First-principles data

CaLi<sub>2</sub>GeO<sub>4</sub> (I-42m, no. 121) | hybrid DFT (HSE06) | theoretical least direct gap: 6.23 eV | theoretical band gap with spin-orbit coupling: 6.17 eV
Cu<sub>2</sub>KS<sub>3</sub>(1 3 1) (Cmcm, no. 63) | DFT (r2SCAN) | surface energy: 0.27 J/m²
PbFe<sub>3</sub>Ge<sub>2</sub> (Cmmm, no. 65) | DFT (r2SCAN) | magnetisation μ0M in r2SCAN: 0.00 T
CuTh<sub>2</sub>B<sub>10</sub> (Pbam, no. 55) | DFT (r2SCAN) | density: 7.89 g/cm³ | energy above competing phases: -9 meV/atom | cohesive energy: 6.50 eV/atom | states at Fermi level: 0.19 per eV per atom
AlCuTe<sub>2</sub> (I-42d, no. 122) | hybrid DFT (HSE06) | theoretical least direct gap: 2.27 eV [observed: band gap 2.06 eV]
VBaO<sub>3</sub> (Pm-3m, no. 221) | PBEsol+DMFT at 600 K, paramagnetic | mass enhancement by DMFT: 1.70 | electronic heat capacity coefficient γ by DMFT, per formula unit: 8.8 mJ/(mol K²) | instantaneous local moment by DMFT: 1.595 μB | lasting local moment by DMFT: 0.45 μB | paramagnet's gap by DMFT: 0.0 eV
Ge<sub>4</sub>Te<sub>3</sub>S (Pc, no. 7) | r2SCAN+rVV10 | net moment: 0.00 μB per atom
Cs2Ni2RhSe4 (C2/m) | hybrid DFT (HSE06) (remark: the magnetic order is undecided) | net moment: 0.11 μB per atom
Zn5TeSe4 (I-4m2) | DFT (r2SCAN) | energy of formation: -0.78 eV per atom
Ti5SnSb2 (I4/mcm), temperature: 300 | DFT-PBEsol | share of the heat-carrying phonons' scattering that is by four-phonon collisions at 300 K by the Boltzmann equation in PBEsol: 10.5 % | free path beyond which half of the heat is carried at 300 K by the Boltzmann equation in PBEsol: 13.6 nm
V2B (I4/mcm) | DFT (r2SCAN) | bulk modulus: 255 GPa
NaFeF3 (Cmcm) | r2SCAN+U | bulk modulus: 68 GPa
Ca<sub>4</sub>N<sub>2</sub>BrF (R-3m, no. 166) | hybrid DFT (HSE06) | theoretical band gap: 3.23 eV
Ta<sub>2</sub>ZrC<sub>2</sub>(1 0 -1) (C2/c, no. 15) | DFT (r2SCAN) | work function: 4.08 eV
Ta<sub>4</sub>Ba<sub>3</sub>O<sub>12</sub>(4 1 1) (Im-3m, no. 229) | DFT (r2SCAN) | surface energy: 1.23 J/m²
Nb<sub>2</sub>ThC<sub>2</sub> (C2/c, no. 15) | DFT (r2SCAN) | density: 9.27 g/cm³ | energy above competing phases: 199 meV/atom | cohesive energy: 7.18 eV/atom | states at Fermi level: 0.45 per eV per atom